DFT results

We ran GGA-PBE on KMgAs (#194) and found that its density is 2.53 g/cm³ and its cohesive energy is 2.34 eV/atom.

When Sc3CNF2 (#11) (compare: mixture) is calculated with GGA-PBEsol, the band gap in PBEsol is 0.38 eV.